crystal, symmetry, case, expt., functional, result
trigonal ZnSnS, P3, -, -, r2SCAN+rVV10, mean atomic volume 24.3 A^3/atom
TlInSe2, I4/mcm, -, "band gap = 1.22 eV (single crystal, 300 K, indirect)", HSE06+D3, computed E_g 0.93 eV
Rb2CuVO4, Pnma, -, -, DFT-r2SCAN, volumetric mass density 3.94 g/cm3; decomposition energy (negative if stable) 31 meV atom⁻¹; cohesive energy E_c 4.74 eV/atom
(0001) hexagonal La₂O₃ surface, P3̄m1, -, -, DFT-r2SCAN, γ_surf 0.80 J/m²
VO₂(B), C2/m, (001) face, -, DFT-r2SCAN, γ_surf 0.58 J/m²
cubic KNa₂Sb, Fm3̄m, -, -, HSEsol, formation enthalpy -0.52 eV/atom
orthorhombic Sr₃Cu₂O₄, Cmcm, -, -, DFT-r2SCAN, formation enthalpy -2.17 eV/atom
monoclinic Cs₆LiTl₅Sn₇, Cm, -, -, DFT-r2SCAN, formation enthalpy -0.29 eV/atom
KMoO2, R-3m, -, -, r2SCAN+U, volumetric mass density 5.03 g/cm3; decomposition energy (negative if stable) 5 meV atom⁻¹
orthorhombic FeInO₃, Pnma, -, -, DFT-r2SCAN, volumetric mass density 6.73 g/cm3; decomposition energy (negative if stable) 74 meV atom⁻¹; cohesive energy E_c 4.81 eV/atom
Pt2ThO4, I41/a, (211) surface, -, DFT-r2SCAN, γ_surf 1.19 J/m²
rhombohedral CuS, R3̄m, -, "CuS (hexagonal, P63/mmc): formation enthalpy = -53 kJ/mol", r2SCAN+rVV10, formation enthalpy -0.28 eV/atom
monoclinic Cs₂LiCu₂Fe₂TaSe₈, P2, -, -, DFT-r2SCAN, volumetric mass density 4.45 g/cm3; decomposition energy (negative if stable) 51 meV atom⁻¹; cohesive energy E_c 3.87 eV/atom
cubic LiNbFeGa, F4̄3m, -, -, DFT-PBEsol, modulus of rigidity (G) 82 GPa; Young's modulus 207 GPa
rhombohedral NdTi₅Sb, R3m, -, -, DFT-r2SCAN, formation enthalpy -0.38 eV/atom
tetragonal VPd₅Te₂, I4/mmm, -, -, DFT-PBEsol, bulk modulus K 75 GPa